Computed values

We ran PBEsol+DMFT on YMnPb in P63/mmc (on the lattice of ScMnPb) and found that its highest long-lived on-site d-electron moment in the paramagnetic (PM) phase is 3.410 Bohr magnetons and its max. d-shell μ_inst is 3.571 Bohr magnetons. When CoGa in P213 is calculated with PBEsol+DMFT, the highest long-lived on-site d-electron moment in the paramagnetic (PM) phase is 0.331 Bohr magnetons, the max. d-shell μ_inst is 1.418 Bohr magnetons and the QP mass enhancement is 1.626. When TaCoCuAl in Pmm2 is calculated with PBEsol+DMFT, the highest long-lived on-site d-electron moment in the paramagnetic (PM) phase is 0.228 Bohr magnetons and the max. d-shell μ_inst is 1.429 Bohr magnetons. When GaVO4 (gallium orthovanadate) in Cmcm is calculated with PBEsol+DMFT, the highest long-lived on-site d-electron moment in the paramagnetic (PM) phase is 0.057 Bohr magnetons and the max. d-shell μ_inst is 1.474 Bohr magnetons. We ran PBEsol+DMFT on YTiPO in P4/nmm and found that its highest long-lived on-site d-electron moment in the paramagnetic (PM) phase is 0.205 Bohr magnetons, its max. d-shell μ_inst is 1.617 Bohr magnetons and its QP mass enhancement is 1.217. When BaRuAs2 in R-3m is calculated with PBEsol+DMFT, the highest long-lived on-site d-electron moment in the paramagnetic (PM) phase is 0.132 Bohr magnetons, the max. d-shell μ_inst is 1.461 Bohr magnetons and the QP mass enhancement is 1.131. We ran PBEsol+DMFT on RuPt in P4/nmm and found that its highest long-lived on-site d-electron moment in the paramagnetic (PM) phase is 0.131 Bohr magnetons, its max. d-shell μ_inst is 1.589 Bohr magnetons and its QP mass enhancement is 1.124. We ran PBEsol+DMFT on Na2CoO2 in R-3m and found that its highest long-lived on-site d-electron moment in the paramagnetic (PM) phase is 2.899 Bohr magnetons and its max. d-shell μ_inst is 2.935 Bohr magnetons.